Calculated properties

When AuIn2LiTe4 (space group #121) is calculated with r2SCAN+rVV10 shifted to the HSE06 gap, the calculated E_onset − Eg is 0.07 eV, the direct absorption onset at α = 10 μm⁻¹ is 1.98 eV, the direct contribution to the absorption coefficient at 589 nm is 15 per μm and the η_max of an ideal 0.5 μm thick solar cell (direct transitions only) is 29.2 %.
We ran r2SCAN shifted to the HSE06 gap on MnO8Se2Tl (space group #12) and found that its calculated E_onset − Eg is 1.18 eV, its direct absorption onset at α = 10 μm⁻¹ is 4.40 eV, its direct contribution to the absorption coefficient at 589 nm is 0.00 per μm and its η_max of an ideal 0.5 μm thick solar cell (direct transitions only) is 1.0 %.
We ran r2SCAN+U+rVV10 shifted to the HSE06 gap on Br6Cs2CuFe (space group #139) and found that its calculated E_onset − Eg is 0.29 eV, its direct absorption onset at α = 10 μm⁻¹ is 1.64 eV, its direct contribution to the absorption coefficient at 589 nm is 40 per μm and its η_max of an ideal 0.5 μm thick solar cell (direct transitions only) is 23.8 %.
We ran r2SCAN shifted to the HSE06 gap + SOC on TlBiP2S6 (space group P21) and found that its calculated E_onset − Eg is 0.22 eV, its direct absorption onset at α = 10 μm⁻¹ is 2.42 eV, its direct contribution to the absorption coefficient at 589 nm is 0.67 per μm and its η_max of an ideal 0.5 μm thick solar cell (direct transitions only) is 17.9 %.
We ran r2SCAN shifted to the HSE06 gap on CrO6PbTc (space group #149) and found that its calculated E_onset − Eg is 0.27 eV, its direct absorption onset at α = 10 μm⁻¹ is 1.12 eV and its η_max of an ideal 0.5 μm thick solar cell (direct transitions only) is 13.1 %.
When BaCaFeN2 (space group #12) is calculated with r2SCAN shifted to the HSE06 gap, the calculated E_onset − Eg is 0.03 eV, the direct absorption onset at α = 10 μm⁻¹ is 1.82 eV, the direct contribution to the absorption coefficient at 589 nm is 16 per μm and the η_max of an ideal 0.5 μm thick solar cell (direct transitions only) is 27.8 %.
When As2GeLi2 (space group #14) is calculated with r2SCAN shifted to the HSE06 gap, the calculated E_onset − Eg is 0.36 eV, the direct absorption onset at α = 10 μm⁻¹ is 2.02 eV, the direct contribution to the absorption coefficient at 589 nm is 12 per μm and the η_max of an ideal 0.5 μm thick solar cell (direct transitions only) is 21.5 %.
We ran r2SCAN shifted to the HSE06 gap on platinum diphosphide (PtP2) (space group #58) and found that its calculated E_onset − Eg is 1.18 eV, its direct absorption onset at α = 10 μm⁻¹ is 1.98 eV, its direct contribution to the absorption coefficient at 589 nm is 19 per μm and its η_max of an ideal 0.5 μm thick solar cell (direct transitions only) is 4.8 %.